Simulation summary

hydroxylated α-quartz SiO₂(0001) surface with a geminal silanol density of 9.7 OH/nm², etch step (*O)2Si(OH)2 + HF(g) + NH3(g) → (*O)2SiF(OH) + H2O(g) + NH3(g) (HF replacing OH, with NH3 as the proton's relay), 1.44 nm² surface cell by r2SCAN+rVV10 (remark: a proton is already shared or passed in the adsorbed state) => zero-point correction to the co-adsorption energy of both molecules before reaction 0.22 eV